Calculated properties

HSE06 on r2SCAN geometries run on amorphous In-Zn oxide (In:Zn = 1:1), O atom (neighbours Zn at 1.87 Å (which has 4 O), In at 2.08 Å (6 O), In at 2.20 Å (6 O); 2.63 Å from the defect) at an O vacancy (charge +1; the missing O was bonded to 1 In and 3 Zn; nearest metals In at 1.8 Å, Zn at 1.9 Å, Zn at 2.2 Å, Zn at 2.6 Å and Zn at 3.3 Å) (remark: not checked against measurements; a learned potential made the glass; it may ionize in a larger cell; this form is never the stable one in HSE06) finished: ¹⁷O isotropic hyperfine coupling constant = -49.2 MHz, ¹⁷O hyperfine coupling A_xx (smallest-magnitude principal value) = -38.6 MHz, principal ¹⁷O hyperfine coupling constant of intermediate magnitude = -38.7 MHz, largest-magnitude principal value of the ¹⁷O hyperfine tensor = -70.3 MHz
LAK on r2SCAN geometries run on amorphous InGaZnO4 of low density (5.24 g/cm³), O atom (bonded to 1 In and 3 Zn; 3.35 Å from the defect) at interstitial H (charge +1; as a hydroxyl; nearest metals Ga at 2.3 Å, Zn at 2.5 Å, In at 2.6 Å, Ga at 2.8 Å and Zn at 3.4 Å) (remark: such values missed their lab check; a learned potential made the glass; includes a lasting rearrangement of the glass) finished: ¹⁷O quadrupole coupling C_Q (eQV_zz/h) = -3.30 MHz
PBEsol on r2SCAN geometries run on RuAl in Pm-3m, neutral V_Al, rich limits set by the pure elements or spontaneous vacancies, ignoring other compounds (remark: not checked against measurements; the vacancy wasn't relaxed in its final electronic state; the vacancy reconstructs) finished: E_f (Ru-rich) = 2.54 eV, E_f (Al-rich) = 3.79 eV
transition-state theory on optB88-vdW//r2SCAN+rVV10 (no better than guessing on published processes) run on bare TiN(100) versus amorphous SiO2 with 4.1 OH per nm², initial uptake of MoCl5 after the inhibitor pyrrole (100 Pa; a layer with a one-molecule gap in each cell wherever it stays), precursor at 10 Pa (remark: r2SCAN+rVV10 missed its lab check on sticking probabilities; first steps on ideal surfaces, not a film's selectivity; one patch of a glass that a learned potential made; the limits are for a further step that takes 1 s or no time; the slab has a lower form; this approach missed its lab check on selectivity; uptake on SiO2 is rough; uptake on TiN(100) may be too high) finished: lower bound on log10 of the TiN(100):SiO2 uptake-rate ratio at 550 °C = -0.6, log10(r_TiN(100)/r_SiO2) upper bound (550 °C) = 1.0
unimolecular rate theory on ωB97M(2)//PBE0-D3(BJ) run on gaseous SiH2Cl2, 10 Pa in 100 Pa of N2 (remark: the same calculation in ωB97M-V missed its lab check on main-group rates) finished: lg(k/s⁻¹) at 100 °C, total for one-step unimolecular decomposition = -28.6, lg(k/s⁻¹) at 200 °C, total for one-step unimolecular decomposition = -19.7, lg(k/s⁻¹) at 300 °C, total for one-step unimolecular decomposition = -14.0, lg(k/s⁻¹) at 400 °C, total for one-step unimolecular decomposition = -10.0, temperature at which the overall one-step unimolecular dissociation rate reaches 0.01 s⁻¹ = 785 °C
r2SCAN+rVV10 run on monoclinic (P21/c) HfO2 with La on 12.5% of the cation sites and compensating vacancies on 3.12% of the O sites, clamped to the polar phase's (001) plane at 0% biaxial strain, in its own lowest orientation, one quasi-random Hf28La4O62 cell finished: mean Z* of La = 4.27 e, mean Z* of Hf = 5.09 e, mean Z* of O = -2.57 e
DFT-LDA run on rutile TiO2 with 2 Al for Ti and 1 O vacancy in 16 formula units, lowest arrangement found, (101) film at +2% biaxial strain, space group P1, the ideal rutile cell's axes, single domain at 0 K and fixed strain (remark: the same calculation in r2SCAN+rVV10 missed its lab check; the rutile cell can't hold a distortion that may lower it; for one orientation of the dopants; seems to include a switch that may be irreversible; the cell is polar, so this may be a frozen ferroelectric's response; r2SCAN+rVV10 missed a lab check of how strain shifts anatase's soft mode; undoped rutile TiO2 comes out much too soft) finished: induced polarization along the film normal at E = 1 MV/cm (softer bias polarity) = 26.11 μC cm⁻², energy-storage density W at 1 MV/cm normal to the film in the softer sense = 4.82 J/cm³
GGA-PBEsol run on B31 NiSi, Ga_Ni (remark: not checked against measurements) finished: relaxation volume = 7.2 Å³, slope of the defect formation energy versus biaxial strain in the (001) plane (tensile positive) = -149 meV/%, ∂E_form/∂ε for [100] uniaxial loading with free lateral relaxation, tensile strain positive = -4 meV/%
HSE06 (partly with r2SCAN force constants) + T-matrix run on zincblende AlAs, Si_i, charge +2 (remark: not checked against measurements; the defect's scattering is probably a little low; a weak resonance can come from the cell's size) finished: frequency of resonant phonon scattering = 1.6 THz
one-shot HSE06 on r2SCAN+rVV10 orbitals and geometries run on a free-standing (100) film of 6 cation layers cut from polar orthorhombic (Pca21) HfO2, polar axis c, with 2 × (O replaced by NH) on each face per 25 Å² cell (remark: this method missed its lab check; sensitive to the arrangement of H; the k-mesh can miss a band edge) finished: IP (bulk VBM, average of both sides) = 6.67 eV
r2SCAN with half a core hole run on amorphous indium-gallium oxide (1:1 In:Ga), O atom (neighbours Ga at 1.84 Å (which has 4 O), Ga at 1.85 Å (4 O), In at 2.12 Å (6 O)), defect-free, quenched sample 1, 1 eV broadening, energy scale calibrated to ZnO's measured peak (remark: such values missed their lab check; a learned potential made the glass) finished: O K-edge onset energy (σ = 0.25 Mb) = 532.24 eV, absorption-weighted mean photon energy ⟨E⟩ at the O K edge from 528 to 548 eV = 539.38 eV, position of the 1st of 2 absorption peaks at the O K edge = 536.8 eV, O K-edge absorption peak energy (2nd of 2 peaks) = 538.9 eV
r2SCAN+rVV10 run on rock salt-type GaN:Mg,Si (4.17% Mg, 4.17% Si, relative to all cations), stress-free, one quasi-random Ga44Mg2Si2N48 cell finished: average AIM (Bader) charge of Ga = 1.76 e, average AIM (Bader) charge of Si = 3.10 e, average AIM (Bader) charge of Mg = 1.72 e, average AIM (Bader) charge of N = -1.81 e
r²SCAN run on Mn substituting for Ni at the Σ5 (310)[001] symmetric tilt grain boundary in CsCl-type NiAl, substituting for Ni 1.2 Å from the boundary plane, one solute atom per 0.78 nm² (remark: not checked against measurements) finished: solute binding energy relative to a substitutional site in bulk NiAl, negative if bound = -0.64 eV
PBEsol at r2SCAN's lattice run on HfZrO4 in Pc, H_i-F_O associate, polar orthorhombic phase, Hf and Zr in alternate (001) planes, charge -2, at a 3-fold site of O, C1 symmetry, local vibrational mode: the highest of 3 finished: harmonic vibrational frequency (96-site supercell, single k-point) = 1677 cm^-1
HSE run on monoclinic ZrO2, Cr_Zr, net spin 3 μB at charge -1 and 4 μB at charge -2 (remark: one vibration describes it poorly; the host also self-traps holes; such values missed their lab check) finished: photoluminescence linewidth at 0 K for recombination of a valence-band hole with the defect in charge state -2 = 0.45 eV
r²SCAN run on amorphous-phase Ga2O3, O atom (bonded to 3 Ga; 3.29 Å from the defect) (the lower in shift of 2 such) at interstitial H (charge -1; as a hydroxyl; nearest metals Ga at 2.2 Å, Ga at 2.7 Å, Ga at 3.0 Å, Ga at 3.2 Å and Ga at 3.3 Å) (remark: not checked against measurements; a learned potential made the glass; metals trap two of the electrons, and in HSE06 such forms are almost never as stable as charge +1; includes a lasting rearrangement of the glass; without the cell's charged background, about 0.2 eV higher per unit of positive charge; with the core hole its sign may differ) finished: initial-state O 1s core-level shift (CLS) from the mean O binding energy in the defect-free film = -0.11 eV, O 1s binding energy shift in the initial-state approximation, relative to the same atom without the defect = 0.02 eV
r2SCAN+rVV10 run on bare (0001) face of ruthenium, reaction Hf(NEtMe)4 → C12H31HfN4* + H* (by C-H scission; Hf(NEtMe)4 = tetrakis(ethylmethylamido)hafnium) at a full inhibitor layer of bis(dimethylamino)dimethylsilane (bound by SiMe2(NMe2)2 → SiC6H17N2* + ½ H2; 1.9 per nm²), less one molecule per cell,, 1.57 nm² cell finished: Bader charge of the reacting Ru atom at the transition state = -0.01 e, Bader charge of the reacting C atom at the transition state = 0.53 e, Bader charge of the reacting H atom at the transition state = -0.21 e
HSE06 ΔSCF run on SiO2/4H-SiC (polar faces, model 3), O atom (bonded to 2 Si at 1.60 to 1.67 Å with an angle of 148°; 3.4 Å from the defect's centre; 1.6 Å into the amorphous SiO2 from the interface at the C face (000-1) of 4H-SiC) at interstitial C (charge -1; spin moment 1 μB; 0.4 Å into the amorphous SiO2 from the interface at the C face (000-1) of 4H-SiC) in a stack (remark: atoms' shifts narrowly missed their lab check; one small model of the interface; the mean of any spin-split line; a lower structure may be missing) finished: O 1s BE shift vs. the same atom without the defect = -1.33 eV
rev-vdW-DF2 run on gaseous Co2Sn2(Me)6(C2)(CO)6 (C2 has SMILES [C-]#[C-]), from the crystal with space group P-1, 2 formula units per primitive cell finished: dipole moment magnitude = 4.52 D, ⟨Co–C⟩ = 1.866 angstrom, ⟨Sn–C⟩ = 2.157 angstrom, mean bridged Co-Co distance = 2.479 Å
r2SCAN on r2SCAN+rVV10 geometries run on vitreous Al2SiO5, one H2 molecule, at one cell's bottleneck, in a ring of 3 Al, 3 Si and 6 O atoms, centred 1.82 Å from the nearest atom of the undisturbed glass, closest contact H to O 2.24 Å (remark: not checked against measurements; a learned potential made the glass; bonds of the glass change) finished: bottleneck energy of the easiest permeation path through the glass, relative to the permeant in vacuum = 1.20 eV, diffusion energy barrier ΔE_diff (top of the easiest pathway through the glass, with the lowest-energy site as zero) = 1.29 eV
HISS + one-dimensional multiphonon theory with HSE06 coupling run on diamond cubic Si in Fd-3m, V_Si-B_Si associate, net spin 1 μB at charge 0 and 2 μB at charge -1 (remark: the spin is unsure; the carrier changes its orbital on the way; from an extrapolated curve; such values missed their lab check badly, and real capture can be far faster) finished: electron-capture cross section of the 0 charge state at room temperature, direct multiphonon process = 9.3e-16 cm²
r²SCAN run on an extra Cu atom in amorphous MgAl2O4, charge +1, mean over cells (remark: not checked against measurements; a learned potential made the glass) finished: migration energy barrier to a distance of 10 Å, referenced to the lowest site = 1.72 eV
transition-state theory on ωB97M-V//r2SCAN+rVV10 with a CCSD(T) cluster correction run on Cl-covered Si0.75Ge0.25(001)-2×1, strained to the lattice of Si (−1.0%), reaction SiH4(g) + Cl* → H* + SiH3Cl(g) (exchange with a surface group; the two bonds swap partners) at a surface Si atom, 2.36 nm² cell (remark: not checked against measurements; one random arrangement of the alloy) finished: decadic logarithm of the rate per available site in 1/s, from the gas phase over the barrier, at 1 Torr and 400 °C = -9.3, decadic logarithm of the rate per available site in 1/s, from the gas phase over the barrier, at 1 Torr and 600 °C = -6.4, decadic logarithm of the rate per available site in 1/s, from the gas phase over the barrier, at 1 Torr and 800 °C = -4.6, decadic logarithm of the rate per available site in 1/s, from the gas phase over the barrier, at 1 Torr and 1000 °C = -3.3
r2SCAN on HSE06 geometries run on α-GaN, V_Ga-O_N associate, charge -1, spin 1/2, about C1 symmetry, nucleus: Ga with 4 N at 1.95 to 1.96 Å, 3.49 Å from the atom with the most spin (remark: the isotropic part lacks core polarization; in a test radical the isotropic part was over 25% off the all-electron value) finished: gallium-69 contact hyperfine constant = -8.77 MHz, b(⁶⁹Ga) (axial hf term, A∥ = a + 2b) = 0.49 MHz